First-principles data

gas-phase CH3OH activation by RhCl(CO) through oxidative addition to yield RhH(CH3O)Cl(CO) by ωB97X-D3(BJ) -> entropy of the singlet transition state relative to the separated reactants at 298 K and 1 bar -162.5 J/(mol K), ZPE(TS) − ΣZPE(isolated reactants) for the singlet path -6.5 kJ/mol
the gas-phase protolysis In(CH3)3 + HCOOH → In(HCOO)(CH3)2 + CH4 by ωB97X-D3(BJ) -> entropy of the singlet transition state relative to the separated reactants at 298 K and 1 bar -177.6 J/(mol K), ZPE(TS) − ΣZPE(isolated reactants) for the singlet path -4.0 kJ/mol
gas-phase reaction CoCp(CO) + HOSiH2OSiH2OH → CoH(OSiH2OSiH2OH)Cp(CO), second reactant: a molecular model of a pair of neighbouring silanols; surface modeled: silica by ωB97X-D3(BJ) -> entropy of the singlet transition state relative to the separated reactants at 298 K and 1 bar -217.7 J/(mol K), ZPE(TS) − ΣZPE(isolated reactants) for the singlet path -1.8 kJ/mol
gas-phase reaction Hf(CH3)2Cp2 + SiH3OH → Hf(OSiH3)(CH3)2Cp + CpH, second reactant: a molecular model of a lone silanol, in its smallest model; surface modeled: silica by ωB97X-D3(BJ) -> entropy of the singlet transition state relative to the separated reactants at 298 K and 1 bar -173.8 J/(mol K), ZPE(TS) − ΣZPE(isolated reactants) for the singlet path -10.0 kJ/mol
gas-phase addition of CH3OH to rhodium mono(acetylacetonate) producing RhH(CH3O)(acac), acac: acetylacetonate by ωB97X-D3(BJ) (remark: a ground state's spin is unsure) -> entropy of activation along the spin-triplet route from free reactants at 298 K (1 bar standard state) -154.5 J/(mol K), zero-point correction to the triplet barrier height measured from the separated reactants -10.1 kJ/mol
gas-phase HCl activation by RhH(CO)3 through oxidative addition to yield RhH2Cl(CO)3 by ωB97X-D3(BJ) -> entropy of the singlet transition state relative to the separated reactants at 298 K and 1 bar -136.3 J/(mol K), ZPE(TS) − ΣZPE(isolated reactants) for the singlet path 2.4 kJ/mol
gas-phase addition reaction of WOCl4 with SiH4 giving WH(SiH3O)Cl4 by ωB97X-D3(BJ) -> entropy of the singlet transition state relative to the separated reactants at 298 K and 1 bar -140.8 J/(mol K), ZPE(TS) − ΣZPE(isolated reactants) for the singlet path 8.3 kJ/mol
gas-phase reaction SiHCl3 + HCl → SiCl4 + H2 by ωB97X-D3(BJ) -> entropy of the singlet transition state relative to the separated reactants at 298 K and 1 bar -136.1 J/(mol K), ZPE(TS) − ΣZPE(isolated reactants) for the singlet path -0.2 kJ/mol
the gas-phase oxidative addition Rh(C2H4)2(acac) + NH3 → RhH(C2H4)2(acac)(NH2), acac: acetylacetonate by ωB97X-D3(BJ) -> entropy of the singlet transition state relative to the separated reactants at 298 K and 1 bar -136.4 J/(mol K), ZPE(TS) − ΣZPE(isolated reactants) for the singlet path -7.1 kJ/mol
abstraction reaction SnCl4 + SiH3 → SnCl3 + SiH3Cl in the gas phase by ωB97X-D3(BJ) -> doublet TS entropy relative to isolated reactants (T = 298 K, p = 1 bar) -134.6 J/(mol K), ΔZPE‡ (doublet, relative to separated reactants) 8.7 kJ/mol
gas-phase reaction HfCpCl3 + Si(NH2)3 → HfCpCl2 + SiCl(NH2)3, second reactant: a molecular model of a K centre, which is a threefold Si with an unpaired electron; surface modeled: silicon nitride by ωB97X-D3(BJ) (remark: another of the model's groups binds in the highest saddle, which may lie too low) -> doublet TS entropy relative to isolated reactants (T = 298 K, p = 1 bar) -220.0 J/(mol K), ΔZPE‡ (doublet, relative to separated reactants) 10.1 kJ/mol
gas-phase reaction SiCl3(CH2CH2CH3) + Si(CH3)(OSiH3)3 → SiCl2(CH3)(CH2CH2CH3) + SiCl(OSiH3)3, second reactant: a molecular model of a methyl; surface modeled: a low-k organosilicate by ωB97X-D3(BJ) -> entropy of the singlet transition state relative to the separated reactants at 298 K and 1 bar -230.2 J/(mol K), ZPE(TS) − ΣZPE(isolated reactants) for the singlet path 6.8 kJ/mol